Calculated properties

formula	system	functional	remark	result
methylated amorphous SiO2 with 2.8 × 10¹⁴ Si-CH3/cm² and 1.4 × 10¹⁴ OH/cm² (SiOCH model)	reaction O-H* + Ru(tmm)(CO)3 → O-Ru(CO)3(tmm·H)* (Ru(tmm)(CO)3 = tricarbonyl(trimethylenemethane)ruthenium) at a full inhibitor layer of tris(dimethylamino)(methyl)silane (bound by SiMe(NMe2)3 + H* → SiC5H15N2* + C2H7N; 0.7 per nm²), slab cell with a surface area of 1.45 nm²	r²SCAN+rVV10	one patch of a glass that a learned potential made; the slab may have a lower form	Bader charge of the reacting O atom at the transition state -1.43 e; Bader charge of the reacting H atom at the transition state 0.51 e; Bader charge of the reacting Ru atom at the transition state 1.03 e; Bader charge of the reacting C atom at the transition state -0.18 e
a-Al2O3 (7.2 OH/nm²)	reaction O-H* + WF6 → O-WF5* + HF at a full inhibitor layer of acetic acid (bound by AcOH + OH* → C2H3O2* + H2O; 5.4 per nm²), slab cell with a surface area of 1.11 nm²	r²SCAN+rVV10	an unconfirmed saddle; one patch of a glass that a learned potential made; the reference layer relaxed to a lower form; the slab has a lower form	Bader charge of the reacting O atom at the transition state -1.27 e; Bader charge of the reacting H atom at the transition state 0.70 e; Bader charge of the reacting W atom at the transition state 3.39 e; Bader charge of the reacting F atom at the transition state -0.71 e